formula	space group	case	method	result
Cd4PbSeTe4	R3m, #160	-	rev-vdW-DF2	calculated Eg (direct) 0.360 eV
GaCd2AgTe4	I-42m, #121	biaxially strained by +1% in the (001) plane, cell otherwise fixed	r2SCAN meta-GGA	minimum optical phonon frequency ω_min at the Γ point (imaginary modes negative) 34.08 cm⁻¹
ordered ZnZr0.5Ti0.5	P4mm, #99	-	PET-OMAD-S (machine-learned potential)	bulk modulus B0 100 GPa
SnLu4N2S	P-6m2, #187	-	HSE06 hybrid DFT	cell volume per atom 17.8 A^3/atom